DFT results

At the r2SCAN+rVV10 level, CrH16C8O2Br2 (P-1) shows a C24 of 1.0 GPa, a C25 of 0.4 GPa, a C26 of -0.5 GPa, a C34 of 5.8 GPa, a C35 of 1.5 GPa and a C36 of -1.1 GPa.
According to DFT-r2SCAN, BiIrO4 (No. 15) has a C44 of 108 GPa, a C55 of 75.6 GPa, a C66 of 64.3 GPa, a C15 of -23.7 GPa, a C25 of -4.5 GPa and a C35 of -47.4 GPa.
At the DFT-r2SCAN level, triclinic K2Mo4O13 shows a C24 of -5.4 GPa, a C25 of -1.6 GPa, a C26 of -11.4 GPa, a C34 of 1.6 GPa, a C35 of -1.7 GPa and a C36 of -3.1 GPa.
At the DFT-r2SCAN level, Mn3CoB4 (No. 6) shows a C46 of -3.1 GPa.
According to r2SCAN+rVV10, MgIn3Bi (No. 2) has a C44 of 10.1 GPa, a C55 of 15.6 GPa, a C66 of 10.7 GPa, a C14 of 2.4 GPa, a C15 of -0.8 GPa and a C16 of 1.2 GPa.
At the DFT-r2SCAN level, Cs2U2W2O13 (No. 2) shows a C24 of -4.2 GPa, a C25 of -1.9 GPa, a C26 of -26.1 GPa, a C34 of 0.0 GPa, a C35 of -7.8 GPa and a C36 of -9.1 GPa.
At the r2SCAN+U level, ScV(PO4)2 (No. 12) shows a C44 of 71.8 GPa, a C55 of 91.2 GPa, a C66 of 53.8 GPa, a C15 of -8.8 GPa, a C25 of -1.2 GPa and a C35 of 0.5 GPa.
According to DFT-r2SCAN, Nb4AuGeC2 (No. 187) has a C11 of 277 GPa, a C12 of 124 GPa, a C13 of 179 GPa, a C33 of 280 GPa and a C44 of 92.4 GPa.
According to DFT-r2SCAN, Cu2ZnTeO6 (No. 15) has a C44 of 40.6 GPa, a C55 of 32.4 GPa, a C66 of 33.1 GPa, a C15 of 27.4 GPa, a C25 of -12.3 GPa and a C35 of -9.9 GPa.
According to DFT-r2SCAN, ScHf5N3 (C2/m) has a C44 of 91.4 GPa, a C55 of 134 GPa, a C66 of 75.1 GPa, a C15 of 13.5 GPa, a C25 of 0.3 GPa and a C35 of 12.8 GPa.
At the DFT-r2SCAN level, Au3InBi (No. 11) (remark: elastically unstable) shows a C44 of -9.8 GPa, a C55 of 20.7 GPa, a C66 of -2.3 GPa, a C15 of -7.0 GPa, a C25 of 6.9 GPa and a C35 of 7.1 GPa.
According to DFT-r2SCAN, NaCl-type cadmium selenide has a C11 of 121 GPa, a C12 of 44.9 GPa and a C44 of 31.8 GPa.
According to DFT-r2SCAN, D019 MgCd3 (P63/mmc) has a C11 of 67.8 GPa, a C12 of 42.3 GPa, a C13 of 47.2 GPa, a C33 of 81.7 GPa and a C44 of 21.9 GPa. Experimentally, it has a C11 of 59.2 GPa, a C12 of 37.2 GPa, a C13 of 29.7 GPa, a C33 of 50 GPa and a C44 of 10.2 GPa.
According to r2SCAN+rVV10, ZnBeTe2 (No. 26) has a C44 of 26.7 GPa, a C55 of 26.4 GPa and a C66 of 31.4 GPa.
According to DFT-r2SCAN, Fe5Si (No. 164) has a C11 of 294 GPa, a C12 of 135 GPa, a C13 of 87.1 GPa, a C33 of 386 GPa, a C44 of 51.4 GPa and a C14 of -56.3 GPa.
According to DFT-r2SCAN, Hf2GaC (No. 166) has a C11 of 316 GPa, a C12 of 70.9 GPa, a C13 of 75.4 GPa, a C33 of 254 GPa, a C44 of 94.0 GPa and a C14 of 36.1 GPa.